Calculated properties

MgHfTa2O8 (space group P2) / hybrid DFT (HSE06) / theoretical lowest direct bandgap 5.617 eV
Hf2S3O (space group P21, monoclinic), +2.4% biaxial strain in (001), no Poisson relaxation / HSE06@PBE / theoretical lowest direct bandgap 2.671 eV
NiCuAl2 (space group P-6m2, hexagonal) / PET-OMat-S (machine-learned potential) / bulk elastic modulus 123 GPa
L10 TiGa (space group P4/mmm), -2.4% uniaxial strain along [001] / DFT-PBE / volume per atom 15.6 Å^3/atom
Mg3ZnO4 (space group Pm-3m) / DFT (LDA) / volume per atom 9.1 Å^3/atom
MgGaAlSe4 (space group I-4), at 4 GPa / DFT (r2SCAN) / a 5.574 angstrom / lattice parameter c 10.58 angstrom / volumetric mass density 4.414 g cm⁻³ / mean NN distance 2.393 angstrom / shortest center-to-vertex distance in the Ga coordination polyhedron 2.393 angstrom / first-shell Ga bond distance (max.) 2.393 angstrom
LaBi3O8 (space group Cm, monoclinic) / MACE-MPA-0 (machine-learned potential) / volume per atom 15.5 Å^3/atom
VMoSe3S (space group P3m1, trigonal) / PBE+D3(BJ) / Fermi-level density of states 0.222 states/eV per atom / spin polarisation near the Fermi level -32.27 % / maximum site-projected spin moment 0.759 μB
Cd2STe (space group P3m1, trigonal) / DFT-PBEsol (remark: without LO-TO splitting) / highest optical phonon frequency at Γ 260 cm-1
PtNi3Si4 (space group Pmc21, orthorhombic), -3% (001) biaxial strain / DFT-PBE / theoretical energy band gap 0.00 eV
wurtzite CdTe (space group P63mc) / MACE-MPA-0+D3(BJ) (machine-learned potential) / VRH shear modulus G 10.26 GPa / modulus of elasticity (Hill average) 28.24 GPa / single-crystal elastic constant C11 52.57 GPa / single-crystal elastic constant C12 35.32 GPa / single-crystal elastic constant C13 25.42 GPa / single-crystal elastic constant C33 65.12 GPa; vs lab value: CdTe (F-43m): shear modulus = 14.2 GPa, Young's modulus = 38 GPa (polycrystal, 298 K)
rhombohedral BiAlO3 (space group R3c, rhombohedral), -3% biaxial strain in (0001), no Poisson relaxation / RPBE / m_e* 0.37 m_0